DFT results

Calculations on Zn4Ga5Al2 [No. 12] with LDA yield a density of states within about 0.4 eV of the Fermi level of 0.340 states/eV per atom. With r2SCAN+SOC, we obtain for the Ti5Te (100) surface [No. 65] (4.0 Å thick) a density of states within about 0.2 eV of the Fermi level of 1.325 states/eV per atom. Calculations on the SrPd2Si2 (100) surface [No. 139] (10.7 Å thick) with PBEsol yield a density of states within about 0.2 eV of the Fermi level of 0.560 states/eV per atom. With HSE06, we obtain for Sn on the Si site in Ge5Si [No. 155] (1 out of 8) a calculated widest gap near the Fermi level of 0.570 eV and a calculated gap between filled and empty levels of 0.570 eV.